First-principles data

| crystal | theory | remark | result |
|---|---|---|---|
| Pa-3 MgTe2(110) on Pm-3m CsPbCl3(110) | r2SCAN+rVV10 with HSE06 band edges | - | valence band step from CsPbCl$_{3}$ to MgTe$_{2}$ -0.0105 eV; conduction band step from CsPbCl$_{3}$ to MgTe$_{2}$ 0.180 eV |
| film of tetragonal PrSF (001) on cubic Si (100), lattice match 3 | r2SCAN+rVV10 with HSE06 band edges | 4f levels left out | valence band step from Si to PrSF -1.67 eV; conduction band step from Si to PrSF -0.712 eV |
| film of cubic CdSe (110) on zinc-blende AlSb (110) | r2SCAN+rVV10 with HSE06 band edges | - | valence band step from AlSb to CdSe -1.11 eV; conduction band step from AlSb to CdSe -1.28 eV |
| film of orthorhombic PbO (100) on rhombohedral MgB$_{9}$N (0001) | r2SCAN+rVV10 with HSE06 band edges | - | valence band step from MgB$_{9}$N to PbO -1.25 eV; conduction band step from MgB$_{9}$N to PbO -0.700 eV |
| Fm-3m LiCl(100) on C2/c LuNbO4(010) | r2SCAN+rVV10 with HSE06 band edges | - | valence band step from LuNbO$_{4}$ to LiCl 0.493 eV; conduction band step from LuNbO$_{4}$ to LiCl 3.18 eV |
| film of rock-salt NaI (100) on cubic FeSi (100) | r2SCAN+rVV10 with HSE06 band edges | - | valence band step from FeSi to NaI -1.77 eV; conduction band step from FeSi to NaI 1.24 eV |
| P2/c NiWO4(010) on I-42d SiO2(101) | r2SCAN+rVV10 with HSE06 band edges | - | valence band step from SiO$_{2}$ to NiWO$_{4}$ 1.21 eV; conduction band step from SiO$_{2}$ to NiWO$_{4}$ -2.73 eV |
| film of tetragonal ZrO$_{2}$ (100) on cubic ZnS (100) | r2SCAN+rVV10 with HSE06 band edges | - | valence band step from ZnS to ZrO$_{2}$ -2.24 eV; conduction band step from ZnS to ZrO$_{2}$ 0.0468 eV |
| Fm-3m SrSe(100) on I-42d AgGaTe2(110) | r2SCAN+rVV10 with HSE06 band edges | - | valence band step from AgGaTe$_{2}$ to SrSe -1.25 eV; conduction band step from AgGaTe$_{2}$ to SrSe 0.630 eV |
| film of tetragonal ZnSiAs$_{2}$ (110) on tetragonal AlGaAs$_{2}$ (100) [zincblende (110)] | r2SCAN+rVV10 with HSE06 band edges | - | valence band step from AlGaAs$_{2}$ to ZnSiAs$_{2}$ 0.137 eV; conduction band step from AlGaAs$_{2}$ to ZnSiAs$_{2}$ 0.0811 eV |
| film of cubic NaCl (100) on orthorhombic SrZnO$_{2}$ (001) | r2SCAN+rVV10 with HSE06 band edges | - | valence band step from SrZnO$_{2}$ to NaCl -2.18 eV; conduction band step from SrZnO$_{2}$ to NaCl 0.652 eV |
| film of orthorhombic CaSO$_{4}$ (010) on scheelite-type ZrGeO$_{4}$ (001) | r2SCAN+rVV10 with HSE06 band edges | - | valence band step from ZrGeO$_{4}$ to CaSO$_{4}$ -0.167 eV; conduction band step from ZrGeO$_{4}$ to CaSO$_{4}$ 2.23 eV |
| film of cubic CaO (100) on tetragonal Na$_{2}$HgO$_{2}$ (001) | r2SCAN+rVV10 with HSE06 band edges | - | valence band step from Na$_{2}$HgO$_{2}$ to CaO 0.698 eV; conduction band step from Na$_{2}$HgO$_{2}$ to CaO 3.22 eV |
| film of cubic ZnS (110) on cubic LaAlO$_{3}$ (110), lattice match 2 | r2SCAN+rVV10 with HSE06 band edges | - | valence band step from LaAlO$_{3}$ to ZnS 1.51 eV; conduction band step from LaAlO$_{3}$ to ZnS 0.0443 eV |
| film of monoclinic BiO$_{2}$ (100) on rhombohedral InF$_{3}$ (01$\bar{1}$2) | r2SCAN+rVV10 with HSE06 band edges | - | valence band step from InF$_{3}$ to BiO$_{2}$ 5.75 eV; conduction band step from InF$_{3}$ to BiO$_{2}$ 1.62 eV |
| film of cubic ZnS (110) on tetragonal Ga$_{2}$Te$_{5}$ (121) | r2SCAN+rVV10 with HSE06 band edges | - | valence band step from Ga$_{2}$Te$_{5}$ to ZnS -0.872 eV; conduction band step from Ga$_{2}$Te$_{5}$ to ZnS 1.04 eV |
| film of orthorhombic perovskite NaMgF$_{3}$ (101) on orthorhombic SrBi$_{2}$Ta$_{2}$O$_{9}$ (100), lattice match 2 | r2SCAN+rVV10 with HSE06 band edges | - | valence band step from SrBi$_{2}$Ta$_{2}$O$_{9}$ to NaMgF$_{3}$ -2.63 eV; conduction band step from SrBi$_{2}$Ta$_{2}$O$_{9}$ to NaMgF$_{3}$ 3.24 eV |
| film of monoclinic Ga$_{2}$Se$_{3}$ (010) on orthorhombic La$_{2}$TiO$_{5}$ (001) | r2SCAN+rVV10 with HSE06 band edges | - | valence band step from La$_{2}$TiO$_{5}$ to Ga$_{2}$Se$_{3}$ 1.80 eV; conduction band step from La$_{2}$TiO$_{5}$ to Ga$_{2}$Se$_{3}$ -1.24 eV |
| P4/mmm K₂PtCl₄(001)/Pbca HfO₂(001) heterojunction | r2SCAN+rVV10 with HSE06 band edges | - | valence band step from HfO$_{2}$ to K$_{2}$PtCl$_{4}$ 4.32 eV; conduction band step from HfO$_{2}$ to K$_{2}$PtCl$_{4}$ 1.38 eV |
| Fm-3m K2O(111) on P-3m1 Pd3P2S8(0001) | r2SCAN+rVV10 with HSE06 band edges | - | valence band step from Pd$_{3}$P$_{2}$S$_{8}$ to K$_{2}$O 0.780 eV; conduction band step from Pd$_{3}$P$_{2}$S$_{8}$ to K$_{2}$O 1.47 eV |
| Fm-3m ScN(100) on Pna21 MgSiN2(100), fit 2 | r2SCAN+rVV10 with HSE06 band edges | - | valence band step from MgSiN$_{2}$ to ScN 1.01 eV; conduction band step from MgSiN$_{2}$ to ScN -3.65 eV |
| film of cubic Li$_{2}$S (111) on monoclinic PbTi$_{3}$O$_{7}$ (101) | r2SCAN+rVV10 with HSE06 band edges | - | valence band step from PbTi$_{3}$O$_{7}$ to Li$_{2}$S 1.23 eV; conduction band step from PbTi$_{3}$O$_{7}$ to Li$_{2}$S 2.26 eV |
| film of cuprite Cu$_{2}$O (110) on monoclinic As$_{2}$S$_{3}$ (010) | r2SCAN+rVV10 with HSE06 band edges | - | valence band step from As$_{2}$S$_{3}$ to Cu$_{2}$O 1.31 eV; conduction band step from As$_{2}$S$_{3}$ to Cu$_{2}$O 0.560 eV |
| film of rock-salt MgO (100) on tetragonal Ca$_{2}$ZnN$_{2}$ (001) | r2SCAN+rVV10 with HSE06 band edges | - | valence band step from Ca$_{2}$ZnN$_{2}$ to MgO -2.96 eV; conduction band step from Ca$_{2}$ZnN$_{2}$ to MgO 2.14 eV |